Computed values

| compound | symmetry | case | functional | remark | result |
|---|---|---|---|---|---|
| Cl⁻ production by DEA to gas-phase InClBr2 with InBr2 as the neutral fragment | - | - | B2GP-PLYP-D3(BJ)//ωB97X-D3(BJ) | not checked against measurements | thermochemical threshold energy at 0 K 0.05 eV |
| the aqueous oxidation of the Si-H bond of Si(SiH3)3-H (a cluster model of silicon) by H2O2 | - | 3 further explicit waters, etchant at 1 mol/L, multistep oxidation | ωB97M-V/SMD//B3LYP-D4 | this method missed its lab check | gas-phase electronic part of the Gibbs energy barrier at 25 °C 103.1 kJ/mol; continuum solvation part of the Gibbs energy barrier at 25 °C 2.9 kJ/mol; zero-point part of the Gibbs energy barrier at 25 °C -4.0 kJ/mol; thermal enthalpy part of the Gibbs energy barrier at 25 °C 1.3 kJ/mol; entropic (-TΔS) part of the Gibbs energy barrier at 25 °C 48.6 kJ/mol |
| elementary step CH3CH* + * → CH3C* + H* on Co(0001) | - | - | rev-vdW-DF2 | this method missed its lab check | activation barrier from the adsorbed reactant 0.08 eV |
| the gas-phase dissociative electron attachment e⁻ + PF2Br → PFBr + F⁻ | - | - | ωB97M-V//ωB97X-D3(BJ) | not checked against measurements | thermochemical threshold energy at 0 K 1.96 eV |
| a free-standing (0001) film of 8 cation layers cut from layered hexagonal (P63/mmc) ZnO | - | indexed on a 3.4 × 3.4 × 4.4 Å cell, bare | r2SCAN+rVV10 | the same calculation in HSE06 missed its lab check; the k-mesh can miss a band edge | ionisation energy (from the bulk band edge, mean of both faces) 5.70 eV |
| Cl⁻ production by DEA to gas-phase BCl2(AsH3) with BCl(AsH3) as the neutral fragment | - | - | PBE0-D3(BJ)//ωB97X-D3(BJ) | not checked against measurements; a ligand is only loosely held, with no true bond | thermochemical threshold energy at 0 K 0.72 eV |
| (001)Ge/HfO2 structure | - | model's 2 Ge atoms bonded to three Ge and one O in the Ge in a stack | PBEsol on HSE06 geometries | atoms' shifts narrowly missed their lab check; one small model of the interface | mean initial-state Ge 2p binding-energy shift (relative to the mean line inside the Ge) -0.15 eV; lowest initial-state Ge 2p binding-energy shift (relative to the mean line inside the Ge) -0.15 eV; highest initial-state Ge 2p binding-energy shift (relative to the mean line inside the Ge) -0.14 eV |
| gas-phase reaction HfCpCl3 + Si(NH2)4 → Hf(NHSi(NH2)3)CpCl2 + HCl | - | second reactant: a molecular model of an amino group; surface modeled: silicon nitride | PBE0-D3(BJ)//ωB97X-D3(BJ) | not checked against measurements; the pair has a much lower bound form, so the molecule may stay on the site instead; the new group bends back onto the metal, which a surface may not allow | reaction enthalpy at 298 K 23.6 kJ/mol |
| gaseous Ag(MeCp)⁻ | - | doublet, anion of: (methylcyclopentadienyl)silver | ωB97X-D3(BJ) | - | Hirshfeld charge on the Ag atom -0.21 e; Hirshfeld charge on the methylcyclopentadienyl ligand -0.79 e; Hirshfeld spin population on the Ag atom 0.89; Hirshfeld spin population on the methylcyclopentadienyl ligand 0.11 |
| C diffusion in bulk hcp Ru | - | - | DFT-PBEsol | the same calculation in r2SCAN missed its lab check | activation energy including any defect formation 1.58 eV |
| Mo2C | Pbcn | nickel impurity atoms dissolved, rich limits set by the pure elements or spontaneous vacancies, ignoring other compounds | DFT-r2SCAN | not checked against measurements | equilibrium activation energy of diffusion as an interstitial, from its most stable site (Mo-rich) 3.44 eV; equilibrium activation energy of diffusion as an interstitial, from its most stable site (C-rich) 3.69 eV |
| amorphous In-Ga-Zn oxide (In:Ga:Zn = 1:3:6) | - | O atom (bonded to 1 In, 1 Ga and 1 Zn; 2.71 Å from the defect) at an O vacancy (charge 0; the missing O was bonded to 1 In, 1 Ga and 1 Zn; nearest metals Ga at 1.7 Å, In at 1.8 Å, Zn at 2.5 Å, Zn at 3.3 Å and Zn at 3.5 Å) | DFT-r2SCAN | such values missed their lab check; a learned potential made the glass | quadrupole coupling C_Q of ¹⁷O 3.86 MHz; field-gradient asymmetry η 0.75 |